Computed values

Calculations on RbLaZnTe3 in C2/m with r²SCAN yield a magnetic moment of 0.00 μB per atom.
Calculations on a Ti3V2Si3(10-11) slab in P6_3/mcm with r²SCAN yield a specific surface energy of 2.53 J m⁻².
Calculations on a neutral O vacancy (V_O) in PbPa2O6 in P-31m (O-rich) with r²SCAN yield a formation enthalpy of 5.76 eV.
Calculations on Nb3Al2C2 in P6_3/mmc with r²SCAN yield a formation energy per atom of -0.50 eV/atom.
With r²SCAN, we obtain for Rh4CdZnTe2 in I4/mmm a modulus of rigidity (G) of 24 GPa and a Young's modulus of elasticity of 60 GPa.
With HSE06, we obtain for La2CoMnO6 in P21/c a calculated band gap of 2.67 eV.
With r²SCAN, we obtain for a PdCdSb(110) slab in F-43m a specific surface energy of 0.79 J m⁻².
With r²SCAN, we obtain for NaCu2Ta4O12 in Pmmn a modulus of rigidity (G) of 108 GPa and a Young's modulus of elasticity of 274 GPa.
Calculations on LiAgGa2O4 in P-3m1 with r²SCAN yield a density ρ of 6.38 g/cm^3, a decomposition energy (negative if stable) of 21 meV/atom and a crystal binding energy relative to isolated atoms of 4.48 eV/atom.
With r2SCAN+D4, we obtain for an antimony selenobromide(001) slab in P2_1/m an ionization energy of 5.98 eV.
Calculations on a half-Heusler TaFeSb(110) slab (no spin) with r²SCAN yield a specific surface energy of 2.24 J m⁻².
With G₀W₀@r2SCAN, with the vacuum from r2SCAN, we obtain for the (001) surface of RaBa12O6(O2)7 in I4/mmm a G₀W₀ ionization energy (IE) of the lowest-energy facet of 3.72 eV and an electron affinity χ at the G_0W_0 level of 0.08 eV.